Computed values

Task: estimate the HSEsol result for Sb2OS2(110) (space group No. 36) (3.7 Å thick film).
Answer: calculated smallest direct gap 2.407 eV

Task: estimate the evGW0@r²SCAN result for a sheet of HgTeSe2 (space group C2/m) (2 layers).
Answer: calculated smallest direct gap 1.923 eV

Q: What does HSE06 give for a 2D form of SnHfSe3 (space group No. 11) (number of layers: 2)?
A: The calculated smallest direct gap is 0.733 eV.

Q: What does HSE06 give for RbPtO6I (space group No. 149)?
A: The calculated smallest direct gap is 3.961 eV.

Q: What does HISS give for A-type Y2O3?
A: The calculated smallest direct gap is 6.974 eV.
In experiments on Y2O3 (cubic, Ia-3), the band gap is 5.6 eV.

Task: estimate the rVV10 result for a 2D form of H3OBr (space group No. 160) (number of layers: 2).
Answer: calculated smallest direct gap 4.434 eV

Q: What does HSE06 give for CsRbBr2F2(100) (space group No. 107) (8.3 Å thick film)?
A: The calculated smallest direct gap is 3.075 eV.

Task: estimate the HSE06 result for SnHgS2 (space group No. 164) (remark: doubtful: it relaxed to a cell whose proportions differ from the given one's by over 8%).
Answer: calculated smallest direct gap 1.036 eV

Q: What does rev-vdW-DF2 give for YSeO3F(010) (space group No. 11) (10.5 Å thick film)?
A: The calculated smallest direct gap is 3.923 eV.

Task: estimate the PBEsol result for GaAl3As3Sb(11-20) (space group No. 156) (8.2 Å thick film).
Answer: calculated smallest direct gap 1.347 eV

Task: estimate the HISS result for Cu2HgIn2S5(010) (space group No. 8) (3.9 Å thick film).
Answer: calculated smallest direct gap 2.265 eV

Task: estimate the evGW0@r²SCAN result for SrCaSi(110) (space group No. 216) (7.8 Å thick film).
Answer: calculated smallest direct gap 1.191 eV

Task: estimate the HSE06 result for RbNa2TaSe4(100) (space group No. 121) (3.8 Å thick film).
Answer: calculated smallest direct gap 2.848 eV

Q: What does r²SCAN+D3(BJ) give for SrYAgSTe2(010) (space group No. 63) (7.1 Å thick film)?
A: The calculated smallest direct gap is 1.555 eV.

Q: What does HSEsol give for Pb4GeTe5(110) (space group No. 79) (7.1 Å thick film)?
A: The calculated smallest direct gap is 1.714 eV.

Task: estimate the r2SCAN result for Li4SeO5(001) (space group No. 15) (3.9 Å thick film).
Answer: calculated smallest direct gap 3.636 eV